First-principles data

Crystal, System, Method, Remark, Stable charge with the Fermi level at the VBM of Si [e], Stable charge with the Fermi level at the CBM of Si [e]
Si vacancy with added 3 H near the interface of Si2N2O on Si(001), 3.5 Å from interface 1 on the Si side, HSE06 hybrid DFT, one site in one model; shallow levels aren't counted; includes a wider rearrangement of the stack; a broken-symmetry spin state, 2, 0.00
a Si vacancy near the interface of Si3N4 on Si(001), "5.4 Å into the Si from interface 1, at a site bonded to 4 Si", HISS, one site in one model; shallow levels aren't counted, 2, -1
missing Si atom close to the SiO2/Si(111) heterointerface, "0.7 Å into Si from interface 2, site bonded to 1 O and 3 Si", HSE06 hybrid DFT, one site in one model; shallow levels aren't counted, 0.00, -1
an O vacancy near the interface of Hf0.5Zr0.5O2/SiO2 on Si(001), "0.1 Å into the amorphous Hf0.5Zr0.5O2 from interface 2, the first interface of SiO2 with Hf0.5Zr0.5O2, at a site bonded to 1 Si + 2 Zr", HISS, one site in one model; shallow levels aren't counted; the defect moves or rebonds away from this site; includes a wider rearrangement of the stack; a lower state of another sort isn't counted; a lower structure may be missing, 2, 0.00
interstitial H near the interface of HfO2/SiO2 on Si(001), "2.0 Å inside the amorphous HfO2 layer from interface 3 (second SiO2/HfO2 boundary), coordinated by 1 O when q = +1 and by 2 Hf when q = -1", HISS, one site in one model; shallow levels aren't counted; its depth differs with its charge, 1, -1